Calculated properties

According to r2SCAN ΔSCF, a defect pair of a F substitutional on O and a B substitutional on Mg in rock-salt magnesia (charge 0, atom: O with 1 B at 1.46 Å and 5 Mg at 2.06 to 2.33 Å, 1.5 Å from the defect) (remark: such values missed their lab check) has a ΔBE(O 1s) vs. defect-free bulk of 1.20 eV, an initial-state contribution to the O 1s core-level shift relative to the perfect crystal of 1.34 eV and a final-state relaxation contribution to the O 1s BE shift from the perfect-lattice value of -0.14 eV.
According to LAK ΔSCF on r2SCAN geometries, an O atom (bonded to 3 Al at 1.82 to 1.88 Å; 2.8 Å from the defect's centre; 3.3 Å into the amorphous Al2O3 from the electrode's outer plane) at interstitial O (1.3 Å outside the electrode's outer plane) in a stack of amorphous Al2O3 between W(110) electrodes with 6.2 more O per nm² (remark: atoms' shifts narrowly missed their lab check; one small model of the interface; the stack has a lower, rebuilt form; the shift's zero is unsure by a few tenths of an eV) has an O 1s CLS vs. the mean BE 3–5.5 Å from the metal in defect-free a-Al2O3 of -0.42 eV.
According to RPBE ΔSCF on r2SCAN+rVV10 geometries, an O atom (bonded to 2 O) of intact adsorbed O3 on Cu(100) (clean surface) (0.99 nm⁻² coverage) (remark: not checked against measurements; at best metastable, as a reacted form is lower) has a core-level O 1s binding-energy shift (relative to O bonded to 2 O in gaseous O3, after adding the adsorbate-free surface's work function) of -10.41 eV.
According to r2SCAN ΔSCF, an O atom (neighbours Zn at 1.97 Å (which has 4 O), In at 2.14 Å (5 O), Zn at 2.20 Å (4 O), In at 2.29 Å (6 O)) in amorphous InGaZnO_x (In/Ga/Zn molar ratio 2/1/3) (undefected host, quenched structure no. 4) (remark: not checked against measurements; a learned potential made the glass) has an O 1s core-level shift (CLS) from the mean O binding energy in the pristine film of -0.47 eV.
At the LAK ΔSCF on r2SCAN geometries level, an O atom (neighbours In at 2.09 Å (which has 5 O), In at 2.10 Å (5 O), In at 2.23 Å (6 O); 2.7 Å from the defect) at an O vacancy holding one H (charge +1; as H on metal; the missing O was bonded to 2 In and 1 Ga; nearest metals Ga at 2.0 Å, In at 2.1 Å, In at 2.2 Å, In at 3.4 Å and In at 3.6 Å) in a-InGaO (In:Ga = 2:1) (remark: not checked against measurements; a learned potential made the glass; includes a lasting rearrangement of the glass; without the cell's charged background, about 0.2 eV higher per unit of positive charge) shows an O 1s core-level shift (CLS) from the mean O binding energy in the pristine film of -0.25 eV.
At the LAK ΔSCF on r2SCAN geometries level, an O atom (neighbours Ga at 1.75 Å (which has 4 O), Ga at 1.76 Å (4 O); 1.56 Å from the defect) at an O vacancy (charge +2; the missing O was bonded to 2 Ga; nearest metals Ga at 2.7 Å, Ga at 2.7 Å, Ga at 2.9 Å, Ga at 2.9 Å and Ga at 3.4 Å) in a-InGaO (In:Ga = 1:5) (remark: not checked against measurements; a learned potential made the glass; includes a lasting rearrangement of the glass; without the cell's charged background, about 0.2 eV higher per unit of positive charge) shows an O 1s core-level shift (CLS) from the mean O binding energy in the pristine film of -0.85 eV.
At the r2SCAN ΔSCF level, an O atom (neighbours In at 2.10 Å (which has 5 O), In at 2.12 Å (5 O), In at 2.18 Å (6 O), In at 2.54 Å (6 O)) in amorphous In-Zn oxide (In:Zn = 5:1) (defect-free, quenched sample 4) (remark: not checked against measurements; a learned potential made the glass) shows an O 1s core-level shift (CLS) from the mean O binding energy in the pristine film of -0.24 eV.
At the HSE06 ΔSCF on r2SCAN geometries level, an O atom (neighbours Ga at 1.76 Å (which has 4 O), Ga at 1.90 Å (4 O), Ga at 2.05 Å (6 O); 3.6 Å from the defect) at an O vacancy with one H 2.3 Å away (charge -1; as H on metal; the missing O was bonded to 3 Ga; the metals nearest to the vacant site are Ga at 1.0 Å, Ga at 1.7 Å, Ga at 3.0 Å, Ga at 3.5 Å and Ga at 3.6 Å) in glassy Ga2O3 (remark: not checked against measurements; a learned potential made the glass; metals trap two of the electrons; includes a lasting rearrangement of the glass; without the cell's charged background, about 0.2 eV higher per unit of positive charge) shows an O 1s core-level shift (CLS) from the mean O binding energy in the pristine film of -0.75 eV.
According to HSE06 ΔSCF on r2SCAN geometries, an O atom (of a hydroxyl; neighbours Ga at 1.94 Å (which has 4 O), Zn at 2.11 Å (4 O), Zn at 2.14 Å (4 O); H at 0.974 Å; 0.97 Å from the defect) at interstitial H (charge +1; as a hydroxyl; nearest metals Ga at 2.4 Å, Zn at 2.5 Å, Zn at 2.6 Å, Ga at 2.8 Å and Ga at 3.1 Å) in a-GaZnO (Ga:Zn = 2:1) (remark: a learned potential made the glass; without the cell's charged background, about 0.2 eV higher per unit of positive charge) has an O 1s core-level shift (CLS) from the mean O binding energy in the pristine film of 2.45 eV.
At the HSE06 ΔSCF on r2SCAN geometries level, an O atom (neighbours Zn at 1.95 Å (which has 3 O), Zn at 1.97 Å (4 O), Zn at 2.05 Å (4 O), Zn at 2.10 Å (4 O); 2.95 Å from the defect) at an O vacancy holding one H (charge +1; as H on metal; the missing O was bonded to 2 Ga and 1 Zn; nearest metals Ga at 1.9 Å, Ga at 2.0 Å, Zn at 2.6 Å, Zn at 3.0 Å and Zn at 3.4 Å) in a-GaZnO (Ga:Zn = 1:5) (remark: not checked against measurements; a learned potential made the glass; without the cell's charged background, about 0.2 eV higher per unit of positive charge) shows an O 1s core-level shift (CLS) from the mean O binding energy in the pristine film of 0.28 eV.
According to LAK ΔSCF on r2SCAN geometries, an O atom (of a hydroxyl; neighbours Ga at 1.95 Å (which has 3 O), Zn at 2.05 Å (4 O); H at 0.970 Å; 0.97 Å from the defect) at interstitial H (charge -1; as a hydroxyl; nearest metals Ga at 2.5 Å, Zn at 2.6 Å, Zn at 2.7 Å, Ga at 2.7 Å and Ga at 3.6 Å) in a-GaZnO (Ga:Zn = 1:1) (remark: a learned potential made the glass; metals trap two of the electrons; includes a lasting rearrangement of the glass; without the cell's charged background, about 0.2 eV higher per unit of positive charge) has an O 1s core-level shift (CLS) from the mean O binding energy in the pristine film of 1.57 eV.
According to LAK ΔSCF on r2SCAN geometries, the O atom (of those within 4 Å) whose 1s level changes most at an O vacancy holding one H (charge -1; with two electrons trapped on metals) in InGaZnO4 quenched into the amorphous state at 3 K ps⁻¹ (remark: not checked against measurements; a learned potential made the glass; without the cell's charged background, about 0.2 eV higher per unit of positive charge; some sites may ionize in a larger cell; some sites include a lasting rearrangement of the glass; most sites are probably less stable than at charge +1) has a site-averaged O 1s CLS (29 sites, site BE minus mean O BE in the defect-free film) of -0.41 eV, an O 1s core-level shift (CLS) from the mean O 1s BE of the defect-free film, minimum across 29 sites of -1.19 eV, an O 1s chemical shift with respect to the average O 1s binding energy in the defect-free film, highest of 29 sites of 0.41 eV, a site-averaged oxygen 1s core-electron binding energy shift (ΔCEBE) for the 3 sites bonded to 2 gallium and 1 zinc atoms, relative to the oxygen mean in the defect-free film of -0.30 eV, a site-averaged oxygen 1s core-electron binding energy shift (ΔCEBE) for the 3 sites bonded to 1 gallium and 2 zinc atoms, relative to the oxygen mean in the defect-free film of -0.59 eV and a site-averaged oxygen 1s core-electron binding energy shift (ΔCEBE) for the 4 sites bonded to 1 indium and 2 gallium atoms, relative to the oxygen mean in the defect-free film of -0.34 eV.
At the r2SCAN ΔSCF on r2SCAN+rVV10 geometries level, an O atom (bonded to C; O-C 1.14 Å; one of 2 alike) of intact adsorbed Cr(CO)6 on hydroxylated monoclinic HfO2 (-111) facet with 2.3 terminal OH and 2.3 μ-OH groups per nm² (0.76 nm⁻² coverage) (remark: not checked against measurements; a bond of the surface opens; less sure, as electrons probably drifted into a level that the hole pulls down) shows a chemical shift ΔEb of the oxygen 1s binding energy relative to oxygen bonded to carbon in Cr(CO)6 vapour of -1.44 eV and an O 1s BE shift due to final-state effects, referenced to O bound to C in Cr(CO)6 vapor of -0.99 eV.
According to HSE06 ΔSCF on r2SCAN geometries, an O atom (neighbours Zn at 1.89 Å (which has 4 O), In at 2.02 Å (4 O), In at 2.11 Å (5 O); 3.56 Å from the defect) at an O vacancy holding one H (charge +1; as H on metal; the missing O was bonded to 1 In, 2 Ga and 1 Zn; nearest metals Ga at 1.8 Å, In at 2.0 Å, Ga at 2.6 Å, Zn at 3.1 Å and Ga at 3.2 Å) in amorphous In-Ga-Zn oxide (In:Ga:Zn = 3:2:1) (remark: not checked against measurements; a learned potential made the glass; without the cell's charged background, about 0.2 eV higher per unit of positive charge) has an O 1s core-level shift (CLS) from the mean O binding energy in the pristine film of 0.09 eV.
At the PBEsol ΔSCF on r2SCAN+rVV10 geometries level, an O atom (in C2H7O3Si; bonded to 2 O) of the adsorbed product of the step O-SiHMe2* + O3 → O-SiMe2(OOOH)* (earlier: SiH2Me2 binds at O-H and loses H as H2) on OH-terminated α-cristobalite SiO2(101) bearing 4.9 single Si–OH groups per square nanometer (0.61 nm⁻² coverage) (remark: not checked against measurements; the product may have lower forms; less sure, as electrons probably drifted into a level that the hole pulls down) shows a ΔBE(O 1s) relative to the O atom bonded to 2 O atoms in O3(g) of -6.55 eV.
According to HSE06 ΔSCF on r2SCAN geometries, an O atom (of a hydroxyl; neighbours Zn at 2.00 Å (which has 4 O), Ga at 2.14 Å (5 O), In at 2.46 Å (6 O); H at 0.970 Å; 0.97 Å from the defect) at interstitial H (charge -1; as a hydroxyl; nearest metals Zn at 2.7 Å, Ga at 2.7 Å, Ga at 2.9 Å, In at 2.9 Å and Ga at 3.2 Å) in amorphous InGaZnO_x (In/Ga/Zn molar ratio 1/3/2) (remark: a learned potential made the glass; metals trap two of the electrons, and in HSE06 such forms are almost never as stable as charge +1; without the cell's charged background, about 0.2 eV higher per unit of positive charge) has an O 1s core-level shift (CLS) from the mean O binding energy in the pristine film of 0.90 eV.